[N12] Ti4AuZn [P4/mmm], Zr substituting for Ti (next to 8 Ti and 4 Zn), 1 in 16: N(E) within ~0.4 eV of EF = 0.857 states/eV per atom
[rev-vdW-DF2] Pd5Au [C2/m]: N(E) within ~0.4 eV of EF = 1.587 states/eV per atom
[r2SCAN+D3(BJ)] Hf4TaSe10 [C2/m]: N(E) within ~0.4 eV of EF = 0.262 states/eV per atom
[WC] rhombohedral MoCo₃Si₄ [R3]: N(E) within ~0.4 eV of EF = 0.753 states/eV per atom
[r2SCAN] monoclinic CuSnBiTe₃ [P2₁/m]: N(E) within ~0.4 eV of EF = 0.217 states/eV per atom
[HSEsol] tetragonal In₂GaTe₂Se [I4mm], neutral vacancy on the Ga sublattice (V_Ga), cell size N_atoms = 30: N(E) within ~0.4 eV of EF = 0.345 states/eV per atom
[r2SCAN+SOC] tetragonal Sr₂AuGa₄Ge₃ [P4̄m2]: N(E) within ~0.4 eV of EF = 0.286 states/eV per atom
[r2SCAN+SOC] tetragonal Hf₂TaPt₉ [P4/mmm], neutral vacancy on the Pt sublattice (V_Pt) (site 2 of 4), cell size N_atoms = 24: N(E) within ~0.4 eV of EF = 0.547 states/eV per atom